Q: What does G0W0@ωB97X-D3(BJ)//ωB97X-D3(BJ) give for gaseous AcOnBu (name: butyl acetate) (remark: not checked against measurements)?
A: The binding energy of occupied level 18 (counted from the highest, with levels of like energy grouped) is 21.3 eV, the binding energy of occupied level 19 (counted from the highest, with levels of like energy grouped) is 23.5 eV, the binding energy of occupied level 20 (counted from the highest, with levels of like energy grouped) is 24.5 eV, the binding energy of occupied level 21 (counted from the highest, with levels of like energy grouped) is 25.7 eV, the binding energy of occupied level 22 (counted from the highest, with levels of like energy grouped) is 31.2 eV and the binding energy of occupied level 23 (counted from the highest, with levels of like energy grouped) is 33.7 eV.